Computed values

| Crystal | Case | Functional | Remark | Bader charge on O in the ground state [e] | QTAIM charge of O in the presence of the core hole, including the hole's charge [e] |
|---|---|---|---|---|---|
| hydroxylated α-cristobalite SiO2(101) (single silanols, 4.9 OH/nm²) | surface O atom (bonded to Si, and to Hf of the adsorbate; 0.3 Å below the adsorbate-free surface's top heavy atom) beside the adsorbed product of the step O-Hf(NEtMe)3* + H2 → O-HfH(NEtMe)2* + HNEtMe (earlier: Hf(NEtMe)4 binds at O-H and loses NEtMe as HNEtMe), adsorbate coverage of 0.61 per nm² | r2SCAN on r2SCAN+rVV10 geometries | the product may have lower forms | -1.48 | -0.84 |